Simulation summary

Ca2ZnO3 [Cmc21], O vacancy, site 4a at 0 0.37 0.05 by HSE06 (remark: further charges may be stable) => (+2/+1) thermodynamic transition level above the valence band edge 2.45 eV, (+2/+1) thermodynamic transition level below the conduction band edge 1.62 eV, (+1/0) thermodynamic transition level above the valence band edge 2.55 eV, (+1/0) thermodynamic transition level below the conduction band edge 1.52 eV
Sr2DyCu2GaO7 [Ima2], (301) surface, ending in O (out of SrO3) over CuGa, O, SrO2, DyO and SrO3 and, on the other side, ending in Cu over SrO2 (out of SrO3) and DyO by r2SCAN => mean surface excess energy per unit area 1.32 J/m^2, half the trace of the mean surface stress tensor (tensile positive) 0.5 N/m